First-principles data

Within transition-state theory on rev-vdW-DF2//r²SCAN+rVV10, the reaction CH3* + H* → CH4(g) (recombinative desorption) at two neighbouring rebonded atoms at a step's foot (Si-CH3 and Ge-H) on otherwise bare Si(001)-2×1 surface with rebonded SB-type steps (4.73 nm² cell) (remark: r2SCAN+rVV10 missed its lab check on barriers; its electronic state is in doubt; the steps were kept buckled, though a level form with spins is lower in some methods) is found to have a log10 of k in 1/s for the activated step at a temperature of 400 °C of -4.7, a log10 of k in 1/s for the activated step at a temperature of 600 °C of -0.6, a log10 of k in 1/s for the activated step at a temperature of 800 °C of 2.0 and a log10 of k in 1/s for the activated step at a temperature of 1000 °C of 3.8.